{"compound": "otherwise H-terminated Ge(001)-(2×1)", "system": "reaction Ga(C2H5)2* → GaH(C2H5)* + C2H4(g) (β-hydride elimination; the group's β H atom goes to the Ga atom that bore the alkyl) at the two atoms of one dimer (Ge-Ga(C2H5)2 and Ge-H), periodic surface cell, 2.56 nm²", "method": "r2SCAN+rVV10", "remark": "not checked against measurements", "energy barrier [eV]": 1.35, "barrier for the back reaction of the adsorbed products [eV]": 0.46, "overall activation energy, largest rise from any state to a later one, with desorption included [eV]": 1.52}
{"compound": "Si(100)-(2×1), with one H on each dimer atom", "system": "reaction Si-H* + VO(OiPr)3 → Si-VO(OiPr)2* + iPrOH (ligand exchange on a hydrogen-ended surface), 1.18 nm² cell", "method": "HSE06-D3(BJ)//r2SCAN+rVV10", "remark": "not checked against measurements; crowded by its periodic images", "E_a (relative to the adsorbed state) [eV]": 1.49, "ΔE_TS with reactants at infinite separation as reference [eV]": 0.62, "barrier for the back reaction of the adsorbed products [eV]": 0.58, "overall activation energy, largest rise from any state to a later one, with desorption included [eV]": 1.49}
{"compound": "α-cristobalite SiO2(101) with 4.9 single silanols per nm²", "system": "reaction O-H* + O-SiCl3* → (O)2SiCl2* + HCl (later ligand exchange; following O-H* + SiCl4 → O-SiCl3* + HCl; the grafted Si is bonded to one O of the surface), 1.63 nm² cell", "method": "ωB97M-V//r2SCAN+rVV10 with a CCSD(T) cluster correction", "remark": "r2SCAN+rVV10 missed its lab check on barriers", "energy barrier [eV]": 1.57, "barrier for the back reaction of the adsorbed products [eV]": 1.67}
{"compound": "bare α-Al2O3(0001)", "system": "reaction SiH(NMe2)3 → SiH(NMe2)2* + NMe2* (dissociative adsorption), slab area 1.37 nm² per cell", "method": "r2SCAN+rVV10", "remark": "this method missed its lab check on barriers", "forward barrier from the adsorbed state [eV]": 0.55, "saddle-point energy relative to the reactant asymptote [eV]": -1.97}
{"compound": "β-Si3N4(0001) with a mixed termination of 6.0 NH2 nm⁻² and 6.0 NH nm⁻²", "system": "etch step (*N)SiF3 + H2S(g) → *NH + SiF3(SH)(g) (H2S breaking the last Si-N back bond; once the site has reacted with 2 HF; the site also has a dative bond), supercell cross-section 1.50 nm²", "method": "rev-vdW-DF2//r2SCAN+rVV10", "remark": "r2SCAN+rVV10 missed its lab check on barriers; other bonds change too; the reference surface relaxed to a lower form", "forward barrier from the adsorbed state [eV]": 1.12, "saddle-point energy relative to the separated-reactant asymptote [eV]": 0.79, "transition-state energy relative to the adsorbed products [eV]": 1.20, "overall activation energy (maximum energy rise from any state to any later state, desorption included) [eV]": 1.12}